Simulation summary

- hexagonal CaRh2Zn3 in P6/mmm, (21-30) facet: PBEsol electron work function 3.72 eV
- hexagonal CsRbPt in P63/mmc: DD-r²SCANH with spin-orbit coupling calculated bandgap energy 2.40 eV